Computed values

orthorhombic WNi2Ir (Cmcm) was studied in r2SCAN meta-GGA, where its elastic shear modulus equals 112 GPa and its Young's modulus (Y) equals 299 GPa.